First-principles data

1. Ca2Nd2NiMnO8 [P2_1]: r²SCAN (remark: 4f moments left out; the magnetic order is undecided) magnetic moment per atom 0.00 μB/atom
2. Sc3Pt4Al7 [C2/m]: r²SCAN magnetic moment per atom 0.00 μB/atom